Within HSE12, TiMoAl4 in Imma, #74 is found to have a near-Fermi-level density of states (DOS, window half-width ≈ 0.4 eV) of 0.244 states/eV per atom, a degree of spin polarisation around EF of -3.42 % and a maximum local spin moment of 0.574 μB.